Calculated properties

- Tc₂OsRh₂ (R3m): r²SCAN magnetization M 0.00 Bohr magnetons per atom
- 413 MAX phase AlTi₄N₃: PBE magnetization M 0.00 Bohr magnetons per atom
- Mg₂NiCu (Fm-3m): PBE shear modulus 35.1 GPa, E-modulus 92 GPa
- NaZnAlSb2 (I-4m2): HSEsol cell volume per atom 26.3 A^3/atom